K2Mg2Si2O7 (space group P-31m), neutral Si vacancy, 39-atom cell; r2SCAN+D3(BJ); net spin magnetic moment per cell: 4 μB; largest on-site spin moment: 0.902 μB
RbScGeCl6 (space group P312), neutral chlorine monovacancy, calculated in a cell of 27 atoms; GGA-PBEsol; net spin magnetic moment per cell: 1 μB; largest on-site spin moment: 0.151 μB
KVS2O8 (space group C2/m), neutral oxygen monovacancy (site 3 of 3), calculated in a cell of 36 atoms; r²SCAN; net spin magnetic moment per cell: 6 μB; largest on-site spin moment: 1.645 μB
CsLiCd3O4 (cesium lithium cadmium oxide) (space group Cm), neutral cadmium monovacancy (site 1 of 3), calculated in a cell of 27 atoms; MVS; net spin magnetic moment per cell: 2 μB; largest on-site spin moment: 0.691 μB
RaMg2S3 (radium magnesium sulfide) (space group Immm), substitutional bismuth impurity at the sulfur site (6-fold site), 1 of 27 replaced; optB88-vdW; net spin magnetic moment per cell: 0.999 μB; largest on-site spin moment: 0.459 μB
Ba4SrAu2O8 (barium strontium gold oxide) (space group I4/mmm), neutral native barium interstitial, calculated in a cell of 30 atoms; r²SCAN; net spin magnetic moment per cell: 1.992 μB; largest on-site spin moment: 0.443 μB
BaSrGeSe4 (space group P21/m), substitutional arsenic impurity at the selenium site (site 2 of 3), 1 of 16 replaced; DFT-LDA (remark: doubtful: the moment doesn't fit the electron count, so bands are partly filled on this k-mesh); net spin magnetic moment per cell: 0.845 μB; largest on-site spin moment: 0.202 μB
corundum-type indium oxide (space group R-3c), substitutional copper impurity at the indium site, 6.25% Cu-doped; r²SCAN; net spin magnetic moment per cell: 2 μB; largest on-site spin moment: 0.995 μB
LiFeTi2O6 (lithium iron titanium oxide) (space group R3), neutral lithium on the titanium site (6-fold site), calculated in a cell of 40 atoms; r2SCAN+rVV10 (remark: not the ground state); net spin magnetic moment per cell: 17 μB; largest on-site spin moment: 3.736 μB
alpha-strontium metatantalate, substitutional indium impurity at the strontium site, 1 of 4 replaced; r²SCAN (remark: doubtful: two programs disagree under PBEsol); net spin magnetic moment per cell: 1 μB; largest on-site spin moment: 0.322 μB
Ba2ZnO3 (barium zinc oxide) (space group C2/c), substitutional iron impurity at the zinc site, 1 of 4 replaced; r²SCAN; net spin magnetic moment per cell: 4 μB; largest on-site spin moment: 3.301 μB
orthorhombic copper germanate (space group Pmma), substitutional phosphorus impurity at the oxygen site (3-fold site), 1 of 24 replaced; mBEEF (remark: not the ground state; doubtful: the run may have ended in a false, metastable or unconverged electronic or spin state); net spin magnetic moment per cell: 7 μB
B3 zinc oxide, substitutional silver impurity at the zinc site, 1 of 16 replaced; WC; net spin magnetic moment per cell: 0.993 μB; largest on-site spin moment: 0.248 μB
CdZn2SSe2 (space group I-4m2), substitutional bismuth impurity at the selenium site, 1 of 10 replaced; r2SCAN+rVV10; net spin magnetic moment per cell: 1 μB; largest on-site spin moment: 0.234 μB
RaSrBr4 (radium strontium bromide) (space group R-3m), neutral native radium interstitial, calculated in a cell of 24 atoms; GGA-PBEsol (remark: doubtful: the moment doesn't fit the electron count, so bands are partly filled on this k-mesh); net spin magnetic moment per cell: 1.752 μB; largest on-site spin moment: 0.235 μB
In4Ga4As3Sb5 (space group Pmm2), substitutional tin impurity at the antimony site (site 2 of 5), 1 of 10 replaced; r2SCAN+D3(BJ)-ATM (remark: doubtful); net spin magnetic moment per cell: 0.111 μB; largest on-site spin moment: 0.012 μB